compound & space group & case & observed & method & result \\
\hline
YSc3InN5 & Cm & - & - & GGA-PBEsol & a-axis length 10.78 Å; unit cell dimension b 3.256 Å; length of lattice vector c 7.929 Å \\
HfZrSi2O8 & I-4m2 & - & - & GGA-PBEsol & a-axis length 6.590 Å; length of lattice vector c 5.973 Å; D$_{calc}$ 5.811 g/cm3; average nearest-neighbor distance ⟨d$_{NN}$⟩ 1.713 Å; mean bond length at the Zr site for 8-fold coordination 2.194 Å \\
Al$_{5}$W$_{3}$ & Pmmm, #47 & cadmium on the aluminum site (site 3 of 4), 10% Cd & - & r²SCAN & a-axis length 3.792 Å; unit cell dimension b 4.147 Å; length of lattice vector c 7.886 Å; mean dopant–neighbour distance over the 12 closest atoms 2.851 Å; ΔV$_{atom}$/V$_{atom}$ 3.159 % \\
B2 AgSc & Pm$\bar{3}$m, #221 & titanium on the scandium site, 1 in 16 & - & r²SCAN & a-axis length 3.409 Å; mean dopant–neighbour distance over the 8 closest atoms 2.869 Å; ΔV$_{atom}$/V$_{atom}$ -0.832 % \\
Co3NiSi4 & R3 & Cu substituting for Ni, 1 in 4 & - & GGA-PBEsol & a-axis length 6.226 Å; length of lattice vector c 7.666 Å; mean dopant–neighbour distance over the 13 closest atoms 2.539 Å; ΔV$_{atom}$/V$_{atom}$ 0.621 % \\
AsBPTl & R3m, #160 & germanium on the arsenic site, 25% Ge & - & GGA-PBEsol & a-axis length 3.695 Å; length of lattice vector c 19.68 Å; mean dopant–neighbour distance over the 3 closest atoms 2.189 Å; ΔV$_{atom}$/V$_{atom}$ -1.643 % \\
As$_{3}$Ga$_{2}$In$_{3}$P$_{2}$ & R3m, #160 & - & - & GGA-PBEsol & a-axis length 4.123 Å; length of lattice vector c 50.72 Å \\
GaAlN2 & Cm & - & - & GGA-PBE & a-axis length 11.66 Å; unit cell dimension b 3.172 Å; length of lattice vector c 7.520 Å \\
HfO$_{4}$Sn & Cmmm, #65 & - & - & DFT-LDA & a-axis length 6.722 Å; unit cell dimension b 6.773 Å; length of lattice vector c 3.176 Å; D$_{calc}$ 8.298 g/cm3; average nearest-neighbor distance ⟨d$_{NN}$⟩ 2.058 Å; mean bond length at the Sn site for 6-fold coordination 2.062 Å \\
rock-salt TiN & Fm-3m & Mo substituting for Ti, 1 in 16 & - & DFT-LDA & a-axis length 4.182 Å; mean dopant–neighbour distance over the 6 closest atoms 2.132 Å; ΔV$_{atom}$/V$_{atom}$ 0.411 % \\
Al$_{3}$Cu$_{2}$Ni & P2/m, #10 & - & - & GGA-PBE & a-axis length 5.111 Å; unit cell dimension b 4.170 Å; length of lattice vector c 7.233 Å \\
Br$_{2}$ClTl$_{3}$ & P$\bar{6}$m2, #187 & zinc on the thallium site (next to 6 Br), under -2.4% of biaxial strain in the (0001) plane (on the ordered crystal's own axes), 1 in 12 & - & GGA-PBE & a-axis length 4.477 Å; length of lattice vector c 12.69 Å; mean dopant–neighbour distance over the 6 closest atoms 2.979 Å; ΔV$_{atom}$/V$_{atom}$ 1.281 % \\
hcp Mg & - & - & a = 3.202 Å (hexagonal), density 1.74 g/cm³ (HCP, 298 K) & GGA-PBE & a-axis length 3.201 Å; length of lattice vector c 5.158 Å; D$_{calc}$ 1.764 g/cm3; average nearest-neighbor distance ⟨d$_{NN}$⟩ 3.173 Å; mean bond length at the Mg site for 12-fold coordination 3.187 Å \\
tetragonal O$_{2}$Zr & - & antimony on the zirconium site, 1 in 8 & - & GGA-PBE & a-axis length 3.635 Å; length of lattice vector c 5.316 Å; mean dopant–neighbour distance over the 4 closest atoms 2.111 Å; ΔV$_{atom}$/V$_{atom}$ 1.480 % \\
Re3Te2Se2Br & P-1 & - & - & PBE+D3(BJ) & a-axis length 6.674 Å; unit cell dimension b 6.835 Å; length of lattice vector c 9.356 Å; D$_{calc}$ 8.791 g/cm3; average nearest-neighbor distance ⟨d$_{NN}$⟩ 2.572 Å; avg. interlayer spacing 8.751 Å \\
Al$_{5}$Co$_{2}$ & C2/m, #12 & iron on the cobalt site, 12.5% Fe & - & GGA-PBE & a-axis length 8.484 Å; unit cell dimension b 3.611 Å; length of lattice vector c 6.147 Å; mean dopant–neighbour distance over the 12 closest atoms 2.661 Å; ΔV$_{atom}$/V$_{atom}$ -0.001 % \\